{"compound": "orthorhombic Al2HfN", "space_group": "Immm, orthorhombic", "method": "v2-sregTM", "density of states within about 0.2 eV of the Fermi energy [states/eV per atom]": 0.238, "average Fermi velocity [10⁵ m/s]": 6.262}
{"compound": "cubic HgNi", "space_group": "Pm-3m, cubic", "system": "(001) biaxial strain, ε = -1.5%", "method": "DFT-PBEsol", "density of states within about 0.2 eV of the Fermi energy [states/eV per atom]": 0.610, "average Fermi velocity [10⁵ m/s]": 5.388, "E_strained − E_unstrained [meV atom⁻¹]": 0.864, "average in-plane stress (tensile positive) [GPa]": -0.506}
{"compound": "orthorhombic TiRh2", "space_group": "Cmmm, orthorhombic", "system": "(001) biaxial strain, ε = +0.5%", "method": "DFT-PBEsol", "density of states within about 0.2 eV of the Fermi energy [states/eV per atom]": 0.694, "E_strained − E_unstrained [meV atom⁻¹]": 0.778, "average in-plane stress (tensile positive) [GPa]": 1.686}
{"compound": "trigonal HfSnO", "space_group": "P3m1, trigonal", "method": "DFT-HSE06", "density of states within about 0.2 eV of the Fermi energy [states/eV per atom]": 0.230, "average Fermi velocity [10⁵ m/s]": 9.058}
{"compound": "orthorhombic TaZrCN", "space_group": "Pmm2, orthorhombic", "method": "DFT (LDA)", "density of states within about 0.2 eV of the Fermi energy [states/eV per atom]": 0.242}
{"compound": "tetragonal Mo3Cu2Al", "space_group": "P4/mmm, tetragonal", "method": "rSCAN", "density of states within about 0.2 eV of the Fermi energy [states/eV per atom]": 0.558}
{"compound": "monoclinic RuIrCuAl3", "space_group": "P2/m, monoclinic", "method": "PBEsol+SOC", "density of states within about 0.2 eV of the Fermi energy [states/eV per atom]": 0.414}
{"compound": "cubic PtAlGe", "space_group": "F-43m, cubic", "system": "in the unit cell of PtAlSn", "method": "DFT-r2SCAN", "density of states within about 0.2 eV of the Fermi energy [states/eV per atom]": 0.352, "average Fermi velocity [10⁵ m/s]": 8.893}